Computed values

DFT (LDA) predicts that ScOI in C2/m has a calculated minimum direct energy gap of 1.883 eV. hybrid DFT (HSE06) predicts that the (10$\bar{1}$0) surface plane of hexagonal Mg$_{3}$La$_{3}$AuIn$_{2}$ in P$\bar{6}$2m, #189 (6.6 Å film) has a calculated bandgap of 0.00 eV. r²SCAN+rVV10 predicts that orthorhombic CoPTe in Pbca, #61 has a CBM effective mass of 1.23 m0. TM predicts that the neutral point defect Al$_{\mathrm{Cu}}$ (next to 8 Al and 4 Pt) in tetragonal Pt$_{3}$Cu$_{2}$Al$_{3}$ in P4mm, #99 (32-atom cell) has a density of states within about 0.4 eV of the Fermi energy of 0.376 states/eV per atom. BEEF-vdW predicts that tetragonal CrNi$_{8}$ in I4/mmm, #139 has a density of states within about 0.4 eV of the Fermi energy of 1.539 states/eV per atom, a spin polarisation near the Fermi level of -20.12 % and a highest spin magnetic moment among all atomic sites of 0.398 Bohr magnetons. hybrid DFT (HSE06) gives the neutral point defect H$_{\mathrm{i}}$ in monoclinic YAu$_{8}$Al$_{4}$ in C2/m, #12 (26-atom cell) a density of states within about 0.4 eV of the Fermi energy of 0.266 states/eV per atom. TPSS predicts that the neutral point defect Ag$_{\mathrm{Al}}$ in cubic YAuAgAl in F$\bar{4}$3m, #216 (32-atom cell) has a density of states within about 0.4 eV of the Fermi energy of 0.419 states/eV per atom. DD-RSH-CAM predicts that the point defect In$_{\mathrm{Cd}}$ in monoclinic Cd$_{2}$MnSbO$_{6}$ in C2/m, #12 (1 in 8) (remark: not the ground state; doubtful: the k-mesh, or the interpolation on it, may be too coarse) has a calculated E$_{gap}$ (HOMO-LUMO) of 0.398 eV. hybrid DFT (HSE06) predicts that monoclinic RbTlIn$_{2}$I$_{4}$ in P2/m, #10 has a bulk modulus K of 13 GPa. PET-OMat-S (machine-learned potential) predicts that the point defect Pb$_{\mathrm{Y}}$ in B1 yttrium nitride (1 in 16) has an energy of substitution of 5.60 eV. DFT (LDA) predicts that marrite (AgPbAsS$_{3}$) (remark: doubtful: it includes the strain energy of another functional's geometry) has a formation energy from the elements of -0.30 eV/atom. PBEsol+D3(BJ) gives monoclinic InGa$_{4}$Al$_{3}$As$_{8}$ in Pm, #6 a calculated largest energy gap near the Fermi level of 0.587 eV and a calculated E$_{gap}$ (HOMO-LUMO) of 0.587 eV. DFT (PBEsol) gives monoclinic YScTe$_{3}$ in P2$_{1}$/m, #11 (remark: doubtful: the gap is so narrow that the bands may be inverted) a hole conductivity effective mass (directional harmonic mean) of 0.279 m0. DFT (LDA) predicts that the (100) surface plane of orthorhombic NbFeGe in Pnma, #62 (12.5 Å film) has a density of states within about 0.2 eV of the Fermi energy of 0.905 states/eV per atom. r²SCAN+D3(BJ) gives triclinic Mg$_{5}$SbZn$_{3}$S$_{9}$ in P1, #1 (close pair) (remark: doubtful: it includes the strain energy of another functional's geometry) a pair interaction energy E$_{int}$ (negative values indicate attraction) of -1.247 eV. PET-OMat-S (machine-learned potential) gives a neutral K vacancy in CsKIn2Pb2 in P4mm (24-atom cell, from the pure elements) a defect formation energy of 1.05 eV.